the reaction Mo(CH3C(CH2)(CH3)N)((CH3)3CN)* → Mo((CH3)3CN)* + CH3C(CH2)(CH3)N* on Mo(111) | harmonic transition-state theory on optB88-vdW//rev-vdW-DF2 (remark: the same calculation in rev-vdW-DF2 missed its lab check on barriers) | log10 k$_f$(200 °C) in s⁻¹: 0.0 | log10 k$_f$(300 °C) in s⁻¹: 2.3 | log10 k$_f$(400 °C) in s⁻¹: 3.9 | log10 k$_b$ (s⁻¹ per site, unit coverages) at 300 °C: 8.1
CH$_3$NC(CH$_3$)NCH(a) → CH$_3$NC(CH$_3$)NC(a) + H(a) on the Ru(10$\bar{1}$5) facet | harmonic transition-state theory on optB88-vdW//rev-vdW-DF2 (remark: the same calculation in rev-vdW-DF2 missed its lab check on barriers) | log10 k$_f$(200 °C) in s⁻¹: 9.9 | log10 k$_f$(300 °C) in s⁻¹: 10.7 | log10 k$_f$(400 °C) in s⁻¹: 11.2 | log10 k$_b$ (s⁻¹ per site, unit coverages) at 300 °C: 5.6
the reaction cyclo[CCH(O)CH2CH2CCHCH2CH2]* → cyclo[CCH(O)CH2CH2CCHCH2CH]* + H* on Ir(111) | harmonic transition-state theory on RPBE//rev-vdW-DF2 | log10 k$_f$(200 °C) in s⁻¹: 11.4 | log10 k$_f$(300 °C) in s⁻¹: 11.7 | log10 k$_f$(400 °C) in s⁻¹: 11.9 | log10 k$_b$ (s⁻¹ per site, unit coverages) at 300 °C: 6.0
reaction of adsorbed Rh(CH$_2$CHCH$_2$)$_3$ with adsorbed H to give adsorbed Rh(CH$_2$CHCH$_2$)$_2$ and adsorbed CH$_3$CHCH$_2$ on Rh(111) pre-covered with 5.1 H atoms per nm², 1.57 nm² surface supercell | harmonic transition-state theory on r2SCAN+rVV10//rev-vdW-DF2 (remark: the same calculation in rev-vdW-DF2 missed its lab check on clean surfaces' barriers; a lower path, on which other bonds change too, may exist; only an estimate, as no saddle converged; the slab's lower magnetic state isn't used; may be too fast, as any rise to the separated fragments isn't counted) | log₁₀(k$_1$/s⁻¹), forward step, per site with θ = 1 for each adsorbed reactant, T = 200 °C: 7.1 | log₁₀(k$_1$/s⁻¹), forward step, per site with θ = 1 for each adsorbed reactant, T = 300 °C: 8.1 | log₁₀(k$_1$/s⁻¹), forward step, per site with θ = 1 for each adsorbed reactant, T = 400 °C: 8.8
decomposition of chemisorbed or physisorbed CH$_2$CHCC to surface-bound CHCHCC and H on Al/Co-terminated CoAl(110) | harmonic transition-state theory on optB88-vdW//rev-vdW-DF2 (remark: the same calculation in rev-vdW-DF2 missed its lab check on barriers) | log10 k$_f$(200 °C) in s⁻¹: 11.7 | log10 k$_f$(300 °C) in s⁻¹: 12.0 | log10 k$_f$(400 °C) in s⁻¹: 12.2 | log10 k$_b$ (s⁻¹ per site, unit coverages) at 300 °C: 7.3
the reaction CH3CH2CH2CH2* → CH3CH2CH2CH* + H* on Al-terminated θ-CuAl2(001) | harmonic transition-state theory on optB88-vdW//rev-vdW-DF2 (remark: the same calculation in rev-vdW-DF2 missed its lab check on barriers) | log10 k$_f$(200 °C) in s⁻¹: -1.9 | log10 k$_f$(300 °C) in s⁻¹: 0.8 | log10 k$_f$(400 °C) in s⁻¹: 2.6 | log10 k$_b$ (s⁻¹ per site, unit coverages) at 300 °C: -0.1
the reaction CH2NC(CH3)NC* + O* → CHNC(CH3)NC* + OH* on Ni(111) | harmonic transition-state theory on RPBE//rev-vdW-DF2 | log₁₀(k$_1$/s⁻¹), forward step, per site with θ = 1 for each adsorbed reactant, T = 200 °C: 0.5 | log₁₀(k$_1$/s⁻¹), forward step, per site with θ = 1 for each adsorbed reactant, T = 300 °C: 2.7 | log₁₀(k$_1$/s⁻¹), forward step, per site with θ = 1 for each adsorbed reactant, T = 400 °C: 4.3 | log10 k$_b$ (s⁻¹ per site, unit coverages) at 300 °C: 3.5
the reaction CH3CH(CH2)NC(CH3)NCH(CH3)CH3* + O* → CH3CH(CH)NC(CH3)NCH(CH3)CH3* + OH* on Co(0001) | harmonic transition-state theory on r2SCAN+rVV10//rev-vdW-DF2 (remark: the same calculation in rev-vdW-DF2 missed its lab check on barriers; its magnetic state may differ from rev-vdW-DF2's) | log₁₀(k$_1$/s⁻¹), forward step, per site with θ = 1 for each adsorbed reactant, T = 200 °C: 3.6 | log₁₀(k$_1$/s⁻¹), forward step, per site with θ = 1 for each adsorbed reactant, T = 300 °C: 5.3 | log₁₀(k$_1$/s⁻¹), forward step, per site with θ = 1 for each adsorbed reactant, T = 400 °C: 6.5 | log10 k$_b$ (s⁻¹ per site, unit coverages) at 300 °C: 6.1